HSE06 ΔSCF on r²SCAN geometries gives a Ga atom (with a share of the trapped electrons; neighbours O at 1.84, 1.87, 1.90 and 1.91 Å; nearest metal In at 3.07 Å; 2.26 Å from the defect) at an O vacancy (charge 0; the missing O was bonded to 1 In, 1 Ga and 1 Zn; nearest metals In at 1.8 Å, Zn at 1.9 Å, Ga at 2.3 Å, In at 2.9 Å and In at 3.5 Å) in amorphous InGaZnO₄ (remark: not checked against measurements; a learned potential made the glass) a ΔE_B(Ga 2p) with respect to the pristine-film Ga average of 0.37 eV.